DFT results

## substitutional Co on a Mo site at the tetragonal MoSi2(110)/β-Si3N4(0001) coincidence interface, most compressed Mo site, solute density 1/0.53 nm⁻², coincidence cell 3:1, twist 29.9°, ε(Si3N4) = 3.1%, 2.8%
r2SCAN results
remark: not checked against measurements; an idealized interface, with no sites tried inside the Si3N4
ΔE_seg from a substitutional site in bulk MoSi2 (negative = attractive): -2.95 eV

## Si substituting for Mo at the coincidence interface of tetragonal MoSi2(110) with Si-terminated 3C-SiC(111), one antisite atom per 0.71 nm², 4:9 coincidence of surface cells, 0.1° rotation, SiC strained by -2% and -2.3%
PBEsol results
remark: not checked against measurements; an idealized interface, with no sites tried inside the SiC
impurity segregation energy at the most favourable site with respect to a substitutional lattice site in bulk MoSi2 (negative = exothermic): -2.93 eV

## As on the Si site at the coincidence interface between tetragonal MoSi2(110) and N-terminated TaN(0001) in the WC structure, most compressed Si site, solute density 1/0.71 nm⁻², coincidence cell 4:9, twist 0.1°, ε(TaN) = 2.8%, 2.5%
r2SCAN results
remark: not checked against measurements; an idealized interface, with no sites tried inside the TaN
ΔE_seg from a substitutional site in bulk MoSi2 (negative = attractive): 0.81 eV

## B substituting for Si at the (211) twin boundary in C11b MoSi2, solute on the Si site 3.4 Å away from the interface plane, boundary area of 0.85 nm² per solute atom
r2SCAN results
remark: not checked against measurements
ΔE_seg from a substitutional site in bulk MoSi2 (negative = attractive): -0.19 eV